{"compound": "Ga6La", "space_group": "P4/mmm", "method": "r2SCAN", "formation energy per atom [eV atom⁻¹]": -0.41}
{"compound": "CuLi2S4V", "space_group": "P222", "method": "r2SCAN", "formation energy per atom [eV atom⁻¹]": -1.06}
{"compound": "O3RaTl", "space_group": "Pm-3m", "method": "r2SCAN", "formation energy per atom [eV atom⁻¹]": -1.44}
{"compound": "PRhS", "space_group": "P1", "method": "r2SCAN+rVV10", "formation energy per atom [eV atom⁻¹]": -0.87}
{"compound": "Al3Ge2Os2Re", "space_group": "P4/mmm", "method": "r2SCAN", "formation energy per atom [eV atom⁻¹]": -0.35}
{"compound": "AsLiO5Pt", "space_group": "P-1", "method": "r2SCAN", "formation energy per atom [eV atom⁻¹]": -1.27}
{"compound": "As2Se2SiZn3", "space_group": "P-4m2", "method": "r2SCAN+rVV10", "formation energy per atom [eV atom⁻¹]": -0.52}
{"compound": "Cs2HfPt3Te6", "space_group": "R-3m", "method": "r2SCAN+rVV10", "formation energy per atom [eV atom⁻¹]": -0.73}
{"compound": "BMg2Rh2", "space_group": "Immm", "method": "r2SCAN", "formation energy per atom [eV atom⁻¹]": -0.58}
{"compound": "As6BeZn8", "space_group": "P2_1", "method": "r2SCAN", "formation energy per atom [eV atom⁻¹]": -0.19}
{"compound": "η-carbide-type Cu2OTi4", "method": "r2SCAN", "formation energy per atom [eV atom⁻¹]": -0.97}
{"compound": "Co2O6Ti", "space_group": "P2_1/c", "method": "r2SCAN", "formation energy per atom [eV atom⁻¹]": -1.79}